[PBE0] ordered Ge0.375Si0.625 [No. 156], +2.25% [1-100]/[0001] shear strain: calculated E_g = 1.82 eV
[r²SCAN+D3(BJ)] In4Ga4SSe7 [P3m1], +1.5% biaxial strain in the (0001) plane: calculated E_g = 0.69 eV
[PBE0+D3(BJ)] Y3In2Al2GaN8 [No. 8], -1.2% uniaxial strain parallel to [100]: calculated E_g = 3.10 eV
[optB88-vdW] S [C2/m]: calculated E_g = 0.00 eV [observed: S (Fddd): band gap = 2.6 eV (300 K)]
[LDA] Na9Ga4 [No. 63], pressure: 3 GPa: calculated E_g = 0.00 eV
[PBE] ordered In0.5Al0.5Bi [No. 160]: calculated E_g = 0.00 eV
[HSE06@PBE] ordered Sb2Se1.5Te1.5 [No. 31], biaxial ε_∥ = -0.5%, (010) plane (remark: doubtful: the k-points may have missed a band edge, or a crossing of bands): calculated E_g = 0.63 eV [observed: unstrained Sb2Se1.5Te1.5 (alloy): optical gap = 0.09 eV (optical properties)]
[MS2] TaSnS3Se, sheet: calculated E_g = 0.00 eV
[PBE] ZrSiO4 [No. 149] (remark: doubtful): calculated E_g = 4.87 eV [observed: ZrSiO4 (amorphous): band gap = 6.0 eV]
[HSE06] Pb2ZrTiO6 [No. 99]: calculated E_g = 3.00 eV
[LDA] Fe3Ni2 [P4/mmm]: calculated E_g = 0.00 eV
[GLLB-SC] InAl2As3 [P3m1]: calculated E_g = 1.76 eV
[LAK] RuCoPtSi6 [No. 44], biaxial ε_∥ = -0.75%, (100) plane: calculated E_g = 0.00 eV
[PW91] zincite (ZnO): calculated E_g = 0.75 eV [observed: band gap = 3.37 eV (wurtzite, bulk)]
[HSE06@PBE] SnSe2, sheet: calculated E_g = 1.40 eV
[GW (G0W0@PBEsol)] B8 BaO, biaxial ε_∥ = -1%, (0001) plane: calculated E_g = 3.71 eV [observed: unstrained BaO (Fm-3m): band gap = 4.2 eV (single crystal)]
[HSE06@PBE] AlPO4 [No. 82], biaxial ε_∥ = +2%, (001) plane: calculated E_g = 7.56 eV [observed: unstrained AlPO4 (phase not stated): optical gap = 8.1 eV]
[PBE] MgZnO2 [P3m1]: calculated E_g = 1.72 eV [observed: Mg0.5Zn0.5O (alloy): band gap = 4.5 eV (film, metastable solid solution)]
[optB88-vdW] ordered PbS0.5Se0.5, sheet: calculated E_g = 1.36 eV
[HSE06] ThS2 [Pnma], on the lattice of ThSe2: calculated E_g = 2.51 eV
[vdW-DF-cx] GaVCSn [No. 156], lattice parameters set to GaVCGe values: calculated E_g = 0.00 eV
[LDA] WMoC [No. 156]: calculated E_g = 0.00 eV
[r²SCAN+rVV10] ordered BiTe0.5Se0.5 [No. 156], -1.5% uniaxial strain parallel to [1-100]: calculated E_g = 0.26 eV
[AM05] GaBP2 [No. 160], pressure: 4.5 GPa: calculated E_g = 0.22 eV
[HSE06@PBE] Sn2SiS4 [No. 14]: calculated E_g = 2.52 eV [observed: band gap = 2.0 eV (monoclinic)]
[PBE] AuAgPb3 [C2], -4.5% uniaxial strain along [001], other dimensions held: calculated E_g = 0.00 eV
[PBEsol] 14H-SiC [P3m1]: calculated E_g = 1.70 eV [observed: SiC (6H, P63mc): band gap = 2.86 eV (300 K)]
[PBEsol] In6Te7 [No. 11], pressure: 4 GPa: calculated E_g = 0.00 eV
[PBE] SiGe [Cm], +0.8% biaxial strain in the (010) plane: calculated E_g = 0.47 eV [observed: Si0.5Ge0.5 (alloy, amorphous): optical gap = 1.43 eV (film, hydrogenated a-Si,Ge:H, about 50 at.% Ge, magnetron sputtered, Tauc plot)]
[r2SCAN] ordered RbBr0.5I0.5 [No. 123]: calculated E_g = 3.87 eV
[HSE06@PBE] C2Si3O10 [C2]: calculated E_g = 7.78 eV
[PBEsol] Hf2Ti5N7 [C2/m], C2/m order with 43% unlike pairs: calculated E_g = 0.00 eV